ZrBeSi [P6_3/mmc] by r2SCAN -> volume 15 Å³ per atom